Computed values

| Formula | Symmetry | System | Method | Result |
|---|---|---|---|---|
| Sr5Sc2Nb3Te5 | I4/mmm | - | PBEsol | surface energy of the most stable facet and termination 0.33 J/m2; work function of the most stable termination of the lowest-energy surface 2.92 eV |
| CsLa2Ir2Si7 | Cmcm | - | r2SCAN | surface energy of the most stable facet and termination 0.04 J/m2; work function of the most stable termination of the lowest-energy surface 1.31 eV |
| Ba2Y2Sc6In4O3 | I-4m2 | - | r2SCAN | surface energy of the most stable facet and termination 0.25 J/m2; work function of the most stable termination of the lowest-energy surface 1.75 eV |
| LiTa2Ru3 | P4/mmm | - | PBEsol | surface energy of the most stable facet and termination 0.75 J/m2; work function of the most stable termination of the lowest-energy surface 3.13 eV |
| Hf5GaSb3 | P63/mcm | - | r2SCAN | surface energy of the most stable facet and termination 0.72 J/m2; work function of the most stable termination of the lowest-energy surface 4.16 eV |
| Pb2Sc5Zr2N6 | P63/mmc | - | r2SCAN+rVV10 | surface energy of the most stable facet and termination 0.37 J/m2; work function of the most stable termination of the lowest-energy surface 4.77 eV |
| CsTa8Te12 | P-1 | - | r2SCAN+rVV10 | surface energy of the most stable facet and termination 0.11 J/m2; work function of the most stable termination of the lowest-energy surface 2.98 eV |
| Er3RhB4 | P-6m2 | element: Rh | r2SCAN | surface energy of the most stable facet and termination 1.57 J/m2; work function of the most stable termination of the lowest-energy surface 3.82 eV; top-view Rh coverage of the most stable facet 0.00 % |